adsorbate-free monoclinic HfO2(-111), band of the Hf-O stretch of O bonded to three Hf and Mo (mixed with the Mo-O stretch of O bonded to three Hf and Mo; one mode per cell) at the reacting site after the step MoCl5 → MoCl4* + Cl*, slab model with a cell area of 1.3 nm² | PBEsol (remark: not checked against measurements; the product may have lower forms; less sure, as it couples to atoms that were held) | IR band intensity per simulation cell (electric field along the surface normal) 42 km/mol
hydroxylated α-cristobalite SiO2(101) (single silanols, 4.9 OH/nm²), band of the skeletal bend at CH bonded to two C and Ru (mixed with the bend of CH bonded to two C and Ru; skeletal bend at Ru bonded to five C and two O; the higher in wavenumber of 2 such; one mode per cell) at the reacting site before the step O-Ru(C5H5)* + HCOOH → O-Ru(O2CH)* + CpH (earlier: RuCp2 binds at O-H and loses Cp as CpH), slab model with a cell area of 1.6 nm² | PBEsol (remark: not checked against measurements) | IR band intensity per simulation cell (electric field along the surface normal) 2.4 km/mol
amorphous InGaZnO4 surface model (OH coverage = 6.9 nm⁻²), band of the bend of OH bonded to Ga and In (the 4th highest in wavenumber of 5 such; one mode per cell) at the reacting site after the step O-SiH2(NEt2)* + H2O → O-SiH2(OH)* + HNEt2 (earlier: SiH2(NEt2)2 binds at O-H and loses NEt2 as HNEt2), slab model with a cell area of 1.2 nm² | r2SCAN+rVV10 (remark: not checked against measurements; one small patch, and a learned potential made the glass; the product may have lower forms) | IR band intensity per simulation cell (electric field along the surface normal) 8.1 km/mol
otherwise H-terminated Ge(110), band of the bend of GeH bonded to three Ge (2 modes per cell) beside the reacting site before the step SiH3CH3(g) → SiH2CH3* + H* (at two bonded surface atoms (bare Ge and bare Ge)), slab model with a cell area of 1.4 nm² | r2SCAN+rVV10 (remark: not checked against measurements) | IR band intensity per simulation cell (electric field along the surface normal) 1.5 km/mol
bare ruthenium (0001) substrate, band of the antisymmetric Mo-O stretch of O bonded to Mo and Ru (one mode per cell) at the reacting site before the step MoO2Cl* → MoO2* + Cl* (earlier: MoO2Cl2 dissociates at its bond to Cl), slab model with a cell area of 1.0 nm² | PBEsol (remark: not checked against measurements) | IR band intensity per simulation cell (electric field along the surface normal) 0.0 km/mol
silicon (001) (clean, 2x1 reconstruction), band of the twist of SiH2 bonded to two Ge (one mode per cell) at the reacting site after the step SiH2(g) → SiH2* (at neighbouring atoms of two dimers in one row (bare Ge and bare Ge)), slab model with a cell area of 2.4 nm² | rev-vdW-DF2 (remark: not checked against measurements; the product may have lower forms) | IR band intensity per simulation cell (electric field along the surface normal) 0.1 km/mol
β-Si3N4(0001) covered with NH2 (6.0 nm⁻²) and NH (6.0 nm⁻²), band of the wag of NH2 bonded to Si (mixed with the bend of NH bonded to two Si; one mode per cell) at the reacting site after the step Ru(chd)(CO)3 → Ru(chd)(CO)2* + CO (chd = 1,3-cyclohexadiene), slab model with a cell area of 1.5 nm² | PBEsol (remark: not checked against measurements; the product may have lower forms; less sure, as it couples to atoms that were held) | IR band intensity per simulation cell (electric field along the surface normal) 5.2 km/mol
bare tungsten (110) substrate, band of the antisymmetric W-O stretch of O bonded to Mo and three W (one mode per cell) at the reacting site after the step MoO2Cl* → MoO2* + Cl* (earlier: MoO2Cl2 dissociates at its bond to Cl), slab model with a cell area of 1.1 nm² | r2SCAN+rVV10 (remark: not checked against measurements; other bonds also changed, which the equation doesn't show; the product may have lower forms) | IR band intensity per simulation cell (electric field along the surface normal) 0.1 km/mol
hydroxylated monoclinic ZrO2(001), with 7.5 bridging OH per nm², band of the O-H stretch of hydrogen-bonded OH bonded to two Zr (the higher in wavenumber of 2 such; 2 modes per cell) at the reacting site after the step O-H* + SiMe3(NMe2) → O-SiMe3* + HNMe2, 1.1 nm² cell | PBEsol (remark: not checked against measurements; the product may have lower forms) | IR band intensity per simulation cell (electric field along the surface normal) 1.0 km/mol
Si0.5Ge0.5(100)-(2×1), with one H on each dimer atom, band of the C-C stretch of CH3 bonded to C (mixed with the N-C stretch of CH2 bonded to C and N; the lower in wavenumber of 2 such; 2 modes per cell) at the reacting site after the step Si-H* + Hf(NEtMe)4 → Si-Hf(NEtMe)3* + HNEtMe, 1.2 nm² cell | PBEsol (remark: not checked against measurements; one random arrangement of the alloy; the product may have lower forms) | IR band intensity per simulation cell (electric field along the surface normal) 3.6 km/mol
bare iridium (111) substrate, band of the symmetric Mo-F stretch of F bonded to Mo (one mode per cell) at the reacting site after the step MoF6 → MoF5* + F*, slab model with a cell area of 1.0 nm² | r2SCAN+rVV10 (remark: not checked against measurements; the product may have lower forms) | IR band intensity per simulation cell (electric field along the surface normal) 87 km/mol
bare Mo(110), band of the wag of H bonded to Mo and Si (one mode per cell) at the reacting site before the step SiH3* → SiH2* + H* (earlier: SiH4 dissociates at its bond to H), 1.1 nm² cell | r2SCAN+rVV10 (remark: not checked against measurements) | IR band intensity per simulation cell (electric field along the surface normal) 0.0 km/mol
hydroxylated α-Al2O3(0001) (15.3 bridging OH/nm²), band of the Ru-C stretch of C bonded to three C and Ru (mixed with the antisymmetric Ru-C stretch of CH bonded to two C and Ru; one mode per cell) at the reacting site after the step O-H* + Ru(EtCp)2 → O-Ru(EtCp)* + EtCpH, slab model with a cell area of 1.4 nm² | rev-vdW-DF2 (remark: not checked against measurements; the product may have lower forms) | IR band intensity per simulation cell (electric field along the surface normal) 0.0 km/mol
AlN(10-10) with all Al on-top sites singly occupied by NH2 and all N on-top sites by H, band of the Al-N stretch of NH2 bonded to Al (mixed with the motion of the slab's own bonds; rock of NH2 bonded to Al; 5 modes per cell) at the reacting site after the step N-H* + HfCl4 → N-HfCl3* + HCl, slab model with a cell area of 0.9 nm² | PBEsol (remark: not checked against measurements; the product may have lower forms) | IR band intensity per simulation cell (electric field along the surface normal) 46 km/mol